Simulation summary

According to GGA-PBE, the (110) surface of Cu3Zn in Pmmm (6.3 Å film) (remark: doubtful: it includes the strain energy of another functional's geometry) has a surface energy σ of 1.46 J/m2.
According to HSE, the (100) facet of Ga2PSb in Pmn2_1 (8.3 Å film) has an IP of 5.49 eV.